- YScSiO5 (C2), neutral point defect V(O) (site 2 of 10), 32-atom cell, from the pure elements: GGA-PBEsol defect formation energy 6.60 eV
- Cs2PdCl6 (Fm-3m): GGA-PBEsol volume 29.2 Å³/atom
- ordered Sn0.5Ge0.5O2(0 1 0) surface (Cmmm), 13.3 Å film: GGA-PBEsol (remark: doubtful: it includes the strain energy of another functional's geometry) surface energy 1.11 J/m^2
- TlSe-type TlInTe2, point defect Pb(In), 12.5% Pb: r²SCAN unit cell dimension a 8.649 Å, unit cell dimension c 7.333 Å, average bond length at the dopant site (4 nearest neighbors) 3.015 Å, volume change per atom 0.507 %
- SnSi5C6 (P3m1), neutral point defect V(Si) (site 3 of 5), 48-atom cell: r²SCAN computed electronic gap between occupied and empty levels 0.000 eV
- LaYNb2O8 (C2): r²SCAN unit cell dimension a 7.224 Å, unit-cell parameter b 11.26 Å, unit cell dimension c 5.161 Å
- Cd6Se5Te (P3m1): GGA-PBE computed electronic gap between occupied and empty levels 0.033 eV
- CdSiNSb(11-20) surface (P3m1), 5.9 Å film: GGA-PBE electron affinity χ 4.03 eV
- cubic SrF2, point defect O(F), 1 in 16: r²SCAN computed largest gap near E_F 5.775 eV, computed electronic gap between occupied and empty levels 0.000 eV
- NbVN2 (Pmm2), point defect Ta(V), 1 in 8: PET-OMat-S (machine-learned potential) energy of substitution -0.21 eV
- ZrTi2N3(10-10) surface (P-3m1), 5.4 Å film: GGA-PBE average nearest-neighbor distance ⟨d_NN⟩ 1.957 Å, slab thickness d between the centres of the outermost atoms 4.188 Å, minimum nearest-neighbour distance 1.922 Å
- WSiC2 (P3m1): r²SCAN density of states within about 0.4 eV of the Fermi energy 0.356 states/eV per atom
- Mg2Zr3O8 (P63mc): GGA-PBE ε(0) 18.4
- ScN, (001)-oriented slab, about 11 Å thick, with Y for the outermost Sc: GGA-PBE electron affinity χ 2.22 eV
- YB6 (Pm-3m), neutral point defect V(Y), 28-atom cell: LAK density of states within about 0.4 eV of the Fermi energy 0.055 states/eV per atom
- ordered In0.5Al0.5N(11-20) surface (P3m1), 8.3 Å film: GGA-PBE computed minimum direct energy gap 1.099 eV; vs measured: In0.5Al0.5N (alloy, wurtzite, P63mc): optical gap 2.56 eV (film, sputtered on sapphire, degenerate n-type 10^20-10^21 cm-3, Burstein-Moss shifted)